Computed values

Interstitial F in VSi2 (space group P6222) (under 1 bar each of HF and H2, if no compound forms) was studied in r2SCAN+rVV10 on rescaled r2SCAN geometries (remark: not checked against measurements), where its log10 of the equilibrium concentration of dissolved F in atoms per host atom at 100 °C equals -60.2, its log10 of the equilibrium concentration of dissolved F in atoms per host atom at 400 °C equals -35.5 and its log10 of the equilibrium concentration of dissolved F in atoms per host atom at 800 °C equals -24.0.
Interstitial F in V2N (space group P-31m) (under 1 bar each of HF and H2, if no compound forms) was studied in r2SCAN+rVV10 on rescaled r2SCAN geometries (remark: not checked against measurements), where its log10 of the equilibrium concentration of dissolved F in atoms per host atom at 100 °C equals -31.8, its log10 of the equilibrium concentration of dissolved F in atoms per host atom at 400 °C equals -20.0 and its log10 of the equilibrium concentration of dissolved F in atoms per host atom at 800 °C equals -14.4.
Interstitial F in Au (space group Fm-3m) (under 1 bar of F2, if no compound forms) was studied in r2SCAN (remark: not checked against measurements), where its log10 of the equilibrium concentration of dissolved F in atoms per host atom at 400 °C equals -2.4 and its log10 of the equilibrium concentration of dissolved F in atoms per host atom at 800 °C equals -2.8.